Computed values

Calculations on ClF3 on a distorted clean cubic TaN(100) surface (coverage 0.65 per nm², reacted: split into Cl (on Ta) and 3 × F (on Ta), 3 Cl-F bonds opened) with r²SCAN+rVV10 (remark: the thin slab distorts; the surface is metastable, as it has a lower form) yield a dispersion component of the adsorption energy from the nonlocal correlation functional of -0.27 eV.
With r²SCAN+rVV10, we obtain for HfCp(NMe2)3 adsorbed on bare rutile SnO2(110) (undissociated, 0.78 molecules/nm²) (remark: partly dissociated, with a bond stretched by over 18%; electrons probably enter the slab's conduction band, so it's sensitive to the cell and method; a lower structure may have been missed; at best metastable, as a reacted form is lower in r2SCAN+rVV10) a dispersion component of the adsorption energy from the nonlocal correlation functional of -1.12 eV.